Simulation summary

Calculations on the reaction O-H* + MoO2Cl2 → O-MoO2Cl* + HCl at a full inhibitor layer of trimethoxy(propyl)silane (bound by Si(nPr)(OMe)3 + H* → SiC5H13O2* + CH4O; 0.7 per nm²) on SiOCH, modeled as methylated amorphous SiO2 with 2.8 Si-CH3 and 1.4 OH per nm² (1.45 nm² supercell) with ωB97M-V//r2SCAN+rVV10 (remark: not checked against measurements; one patch of a glass that a learned potential made; the slab may have a lower form) yield a ΔETS (vs. separated reactants) of 0.65 eV, an Ea from the adsorbed state of 1.23 eV, a reaction energy before product desorption, relative to the separated reactants of -0.11 eV and a ΔE, separated reactants → separated products of 0.25 eV.